Calculated properties

formula  system  theory  remark  l = 0 component of the spin population in the atom's PAW augmentation sphere [electrons]
amorphous InGaZnO4 (cooled at 3 K/ps)  H atom (neighbours Ga at 1.68 Å (which has 2 O), In at 1.94 Å (5 O); nearest O at 2.69 and 2.74 Å) at an O vacancy holding one H (charge 0; as H on metal; the missing O was bonded to 2 In and 1 Ga; nearest metals Ga at 1.7 Å, In at 2.0 Å, In at 2.4 Å, Ga at 3.3 Å and Zn at 3.4 Å)  HSE06 on r²SCAN geometries  a learned potential made the glass; it may ionize in a larger cell; this form is never the stable one in HSE06  0.011